First-principles data

orthorhombic Sm(CO₃)(OH) in P2₁2₁2₁, no. 19; r2SCAN+rVV10 (remark: 4f moments left out); magnetic moment: 0.00 μB/atom